Q: What does DFT-LDA give for WNbSiP (space group Imm2)?
A: The near-Fermi-level density of states (DOS, window half-width ≈ 0.2 eV) is 0.169 states/eV per atom and the average v_F is 3.736 10⁵ m/s.

Q: What does r2SCAN+D3(BJ) give for Zn3Pt2La (space group P6/mmm)?
A: The near-Fermi-level density of states (DOS, window half-width ≈ 0.2 eV) is 0.412 states/eV per atom.

Task: estimate the MS-B86bl result for Pt2Ni2CuRu3 (space group Fmmm) (+2% biaxial strain in the (001) plane).
Answer: near-Fermi-level density of states (DOS, window half-width ≈ 0.2 eV) 1.519 states/eV per atom

Task: estimate the optB86b-vdW+SOC result for AlTi2Si (space group P4/mmm).
Answer: near-Fermi-level density of states (DOS, window half-width ≈ 0.2 eV) 0.636 states/eV per atom

Task: estimate the vdW-DF3-opt2 result for ScHfAu2 (space group Fm-3m).
Answer: near-Fermi-level density of states (DOS, window half-width ≈ 0.2 eV) 0.985 states/eV per atom and average v_F 4.042 10⁵ m/s

Q: What does r2SCAN+SOC give for YC (space group Cmcm)?
A: The near-Fermi-level density of states (DOS, window half-width ≈ 0.2 eV) is 0.420 states/eV per atom and the average v_F is 4.683 10⁵ m/s.

Task: estimate the LDA (VWN) result for InAuPt (space group Imma).
Answer: near-Fermi-level density of states (DOS, window half-width ≈ 0.2 eV) 0.208 states/eV per atom

Task: estimate the DFT (PBEsol) result for AgNi2V (space group P4/mmm) (on the lattice of VPd2Ag).
Answer: near-Fermi-level density of states (DOS, window half-width ≈ 0.2 eV) 1.113 states/eV per atom and average v_F 2.492 10⁵ m/s

Q: What does DFT (PBEsol) give for Cr3Ta4 (space group I4/mmm)?
A: The near-Fermi-level density of states (DOS, window half-width ≈ 0.2 eV) is 1.132 states/eV per atom, the G_VRH is 52.55 GPa, the VRH Young's modulus is 146.5 GPa, the elastic constant C11 is 355.8 GPa, the elastic constant C12 is 167.9 GPa and the elastic constant C13 is 166.3 GPa.

Q: What does DFT (PBEsol) give for NbCu2 (space group I4/mmm) (on the lattice of NbNi2)?
A: The near-Fermi-level density of states (DOS, window half-width ≈ 0.2 eV) is 0.686 states/eV per atom and the average v_F is 3.648 10⁵ m/s.

Q: What does WC give for Al2Ag2Sr (space group I4/mmm)?
A: The near-Fermi-level density of states (DOS, window half-width ≈ 0.2 eV) is 0.492 states/eV per atom.

Task: estimate the HISS result for W2Ti2C3 (space group C2/m).
Answer: near-Fermi-level density of states (DOS, window half-width ≈ 0.2 eV) 0.247 states/eV per atom

Q: What does DFT-LDA give for Ga3Rh (space group Pm-3m)?
A: The near-Fermi-level density of states (DOS, window half-width ≈ 0.2 eV) is 0.555 states/eV per atom.

Q: What does r2SCAN meta-GGA give for W4Ti (space group R-3m)?
A: The near-Fermi-level density of states (DOS, window half-width ≈ 0.2 eV) is 0.448 states/eV per atom.

Q: What does HSE06 hybrid DFT give for Rh6NbHf (space group P4/mmm)?
A: The near-Fermi-level density of states (DOS, window half-width ≈ 0.2 eV) is 0.422 states/eV per atom.

Q: What does r2SCAN+SOC give for CaCu2Sn2 (space group C2/m)?
A: The near-Fermi-level density of states (DOS, window half-width ≈ 0.2 eV) is 0.341 states/eV per atom.